Formula & Space group & System & Theory & Remark & Result \\
\hline
AgAl & No. 187 & - & PET-OMat-S (machine-learned potential) & - & E$_f$ -0.06 eV/atom \\
B1 tantalum(IV) carbide & - & point defect V$_\text{C}^{0}$, 32-site supercell, μ_Ta at the Ta-rich limit & PET-OMat-S (machine-learned potential) & - & energy of formation -1.04 eV \\
titanium trisulphide (TiS$_3$) & No. 11 & isolated sheet, 1 monolayer & HSEsol & - & ionization energy 5.88 eV \\
RuCoGeSi(001) slab & No. 4 & slab thickness = 14.1 Å & MACE-MPA-0 (machine-learned potential) & - & surface formation energy 1.79 J/m^2 \\
vanadium trichloride (VCl$_3$) & - & point defect Mg$_\text{V}$ in a sheet, Mg doping level: 25% & DFT-r2SCAN & doubtful & N(E) within ~0.4 eV of E$_F$ 0.357 states/eV per atom; spin polarization P close to the Fermi level 100 % \\
Pt$_3$SSe$_5$ & No. 157 & isolated sheet, 1 monolayer & DFT-HSE06 & doubtful & electron affinity 4.26 eV \\
cadmium dichloride (CdCl$_2$) & No. 166 & isolated sheet, 2-layer slab & PBEsol+D3 & - & electron affinity 3.79 eV \\
Sb4S3Te3 & C2/m & - & PET-OMat-S (machine-learned potential) & doubtful: it relaxed to a cell whose proportions differ from the given one's by over 8%; without LO-TO splitting & highest optical phonon frequency at Γ 240 cm^-1 \\
WMoS$_2$Te$_2$ & No. 8 & isolated sheet, 2-layer slab & rVV10 & - & electron affinity 4.20 eV \\
chalcopyrite magnesium silicon arsenide & - & point defect P$_\text{As}$, 1 of 16 replaced & vdW-DF2 & doubtful: it includes the strain energy of another functional's geometry & ΔE$_{sub}$ -0.30 eV \\
BAl$_5$N$_6$ & No. 1 & - & PET-MAD-S 1.6+D3(BJ) (machine-learned potential) & - & average volume per atom 9.8 Å³/atom \\
BaNbS$_3$ & No. 194 & point defect Bi$_\text{Nb}$, 1 of 6 replaced & DFT-PBEsol & - & ΔE$_{sub}$ 3.04 eV \\
MgCd$_2$S$_3$ & No. 8 & - & DFT-r2SCAN & - & unit-cell parameter a 7.104 Å; lattice parameter b 12.31 Å; cell length c 4.108 Å; density 3.912 g/cc; average nearest-neighbor distance ⟨d$_{NN}$⟩ 2.478 Å; S–neighbour distance averaged over the 4 closest atoms 2.514 Å \\
TaAlB$_4$ & No. 47 & point defect Pb$_\text{Al}$, 1 of 4 replaced & DFT-PBE & - & unit-cell parameter a 3.060 Å; lattice parameter b 3.487 Å; cell length c 5.353 Å; average bond length at the dopant site (12 nearest neighbors) 2.605 Å; volume change per atom 7.334 % \\
Hg$_3$BiSbS$_2$Cl$_8$ & No. 8 & - & SCAN & doubtful: it includes the strain energy of another functional's geometry & ΔE$_{mix}$ vs. C2/m Hg$_3$Bi$_2$S$_2$Cl$_8$ and C2/m Hg$_3$Sb$_2$S$_2$Cl$_8$ 0.266 meV per atom \\
Hf2GeSiO8 & I-4 & neutral O vacancy (next to 1 Si), 24-atom cell & HSE06@PBE & - & theoretical width of the largest electronic gap close to E$_F$ 3.724 eV; theoretical energy of the lowest unoccupied state relative to the highest occupied state 3.724 eV \\